DFT results

TM gives the (110) surface of MoAl4 (I4/m) (9.3 Å film) (remark: doubtful: it includes the strain energy of another functional's geometry) a surface energy of 2.00 J m-2.

HSEsol predicts that the (001) surface of CaMn4Ge6 (I-42m) (8.7 Å film) has a total magnetic moment per atom of 1.13 Bohr magnetons per atom.

MACE-MPA-0 (machine-learned potential) predicts that CrP₄ (chromium tetraphosphide) (#15) has a V/N of 14.6 Å^3/atom.

rVV10 gives a sheet of In2Te3 (C2/m) (1 layer) a valence band maximum below the vacuum level of 4.99 eV.

r2SCAN+D3(BJ)-ATM gives the (11-20) surface of Ca5Mg (P-6m2) (5.7 Å film) a work function φ of 2.83 eV.

HSE predicts that the (10-10) surface of MgZr6Bi2 (P-62m) (13.5 Å film) has a density of states N(E) averaged over approximately EF ± 0.2 eV of 0.664 states/eV per atom.

GGA-PBEsol predicts that Li at the Ni position (Li_Ni) in Sc₄Ni₂ZnGa (#166) (site fraction 1/8) has a density of states N(E) averaged over approximately EF ± 0.4 eV of 0.721 states/eV per atom.

PET-OMat-S (machine-learned potential) gives Cu at the Pt position (Cu_Pt) (site 2 of 4) in Zr₂Pt₉Sn (#123) (site fraction 1/18) a substitution energy E_sub of 1.09 eV.

BEEF-vdW gives a neutral Ga-on-Cu antisite (4-fold site) in YCu2Ga2 (P4/nmm) (30-atom cell) a density of states N(E) averaged over approximately EF ± 0.4 eV of 0.437 states/eV per atom.

HSE predicts that the (10-10) surface of AgCuNiSn (#166) (film thickness 6.3 Å) has a work function φ of 4.52 eV.

HISS predicts that PbCd₃Se₄ (#6) has a theoretical widest DOS gap near the Fermi level EF of 1.471 eV and a theoretical energy of the lowest unoccupied state relative to the highest occupied state of 1.471 eV.

r²SCAN gives the (010) surface of Be₂HgZnSe₄ (#8) (film thickness 3.9 Å) an EA of 3.43 eV.